Calculated properties

Q: What does DFT-PBEsol give for dolomite-type MgSrC2O6?
A: The static relative permittivity is 9.2.

Q: What does DFT (r2SCAN) give for Cs2Na3AgF6 (C2)?
A: The static relative permittivity is 6.7.

Q: What does DFT (r2SCAN) give for hawleyite (cadmium sulphide) (uniaxial [111] strain of +2.4%, laterally clamped)?
A: The static relative permittivity is 9.5.
Experiment gives unstrained CdS (wurtzite, zincblende) a static permittivity of 8.9 (300 K).

Task: estimate the DFT-PBEsol result for CsRbAgSb (Ama2) (remark: doubtful).
Answer: static relative permittivity 12.1

Task: estimate the r2SCAN+D3(BJ) result for Na2HOBr (P21/m).
Answer: static relative permittivity 6.2

Task: estimate the DFT (r2SCAN) result for BiTeF (P63mc) ((0001) plane strained biaxially by +1%).
Answer: static relative permittivity 48.8

Q: What does DFT-PBEsol give for magnesium selenide (MgSe) (R3m) (uniaxial [1-100] strain of +3%, laterally clamped)?
A: The static relative permittivity is 7.5.

Q: What does DFT (r2SCAN) give for W2AgScO8 (I-4m2) (external pressure of 7.5 GPa)?
A: The static relative permittivity is 12.0.

Task: estimate the DFT-PBEsol result for ordered Mg0.5Zn0.5S (R-3m).
Answer: static relative permittivity 7.9

Task: estimate the r2SCAN+D3(BJ) result for VBiO5 (C2/c).
Answer: static relative permittivity 12.7

Q: What does DFT (r2SCAN) give for HfGa2MgO6 (R3) (-2.4% [11-20] uniaxial strain)?
A: The static relative permittivity is 14.8.

Q: What does DFT-PBEsol give for Sc2AlF9 (P-3m1) (-2.4% biaxial strain in the (0001) plane)?
A: The static relative permittivity is 6.9.

Task: estimate the DFT-PBEsol result for PtCs2F4Cl2 (I4/mmm).
Answer: static relative permittivity 7.1

Q: What does DFT (r2SCAN) give for ordered Mg0.4Cd0.6S (R3m)?
A: The static relative permittivity is 7.8.

Q: What does DFT (r2SCAN) give for tin sesquioxide (Sn2O3) (P21/c) ((001) plane strained biaxially by -0.75%)?
A: The static relative permittivity is 17.3.

Task: estimate the DFT (r2SCAN) result for potassium cyanide (KCN) (Pnma).
Answer: static relative permittivity 2.7
In experiments on KCN (Fm-3m), the static permittivity is 6.15 (298 K, at 2 MHz).

Task: estimate the DFT-PBEsol result for Pt2CdBaO6 (Amm2) (remark: doubtful).
Answer: static relative permittivity 18.4

Q: What does DFT (r2SCAN) give for TeO2 (Fdd2) (+3% biaxial strain in the (001) plane, other dimensions held)?
A: The static relative permittivity is 22.5.
Measurements on unstrained TeO2 (P41212) find a static permittivity of 23.4 (single crystal, 298 K).

Task: estimate the DFT (r2SCAN) result for Ga2InAg3S6 (C2/m).
Answer: static relative permittivity 11.8

Q: What does DFT (r2SCAN) give for AlSbF6 (C2/m)?
A: The static relative permittivity is 10.7.

Task: estimate the DFT-PBEsol result for K2SCl6 (Fm-3m).
Answer: static relative permittivity 10.1

Q: What does DFT-PBEsol give for AlGaInN3 (P3m1) (remark: doubtful)?
A: The static relative permittivity is 11.2.

Task: estimate the DFT-PBEsol result for moganite (silicon dioxide) ((010) plane strained biaxially by +0.5%).
Answer: static relative permittivity 4.5
Measurements on unstrained SiO2 (amorphous, fused quartz) find a static permittivity of 3.9 (at 1 MHz).

Q: What does DFT (r2SCAN) give for Sc2Ba3S6 (I4/mmm)?
A: The static relative permittivity is 16.6.

Task: estimate the DFT-PBEsol result for PdCs2H6 (Fm-3m).
Answer: static relative permittivity 5.9

Task: estimate the DFT-PBEsol result for antifluorite dimagnesium carbide ((110) plane strained biaxially by +2.25%) (remark: doubtful).
Answer: static relative permittivity 18.2

Q: What does DFT (r2SCAN) give for ordered Mg0.5Cd0.5S0.25Se0.75 (P3m1) ((11-20) plane strained biaxially by -1%)?
A: The static relative permittivity is 7.9.

Q: What does DFT-PBEsol give for TlYSSe (P-6m2) (uniaxial [0001] strain of -3.6%, laterally clamped)?
A: The static relative permittivity is 19.4.

Task: estimate the DFT-PBEsol result for tetragonal BaO2 (I4/mmm).
Answer: static relative permittivity 15.9
As measured, it has a static permittivity of 10.7 (298 K, at 2 MHz).

Task: estimate the DFT-PBEsol result for ordered Ga0.75Al0.25P0.5As0.5 (P3m1) (+2.4% [1-100] uniaxial strain) (remark: doubtful).
Answer: static relative permittivity 13.2

Q: What does DFT (r2SCAN) give for TiZrMgO5 (Cmc21) (external pressure of 2 GPa)?
A: The static relative permittivity is 19.4.

Task: estimate the DFT-PBEsol result for ordered Cs0.5Rb2.5AuBr2 (C2/m) ((001) plane strained biaxially by -1%).
Answer: static relative permittivity 5.7